Computed values

r2SCAN+rVV10 predicts that α-quartz SiO2(0001) with 9.7 geminal silanols per nm², after adsorbing 1.4 HCl per nm² (1.44 nm² cell) (remark: from a provisional projection) has a ⟨ICOHP⟩ of H–Cl bonds, added H bound to 1 Cl of -7.38 eV and an ICOBI_avg (H–Cl) for added H with 1 H–Cl bonds of 0.79.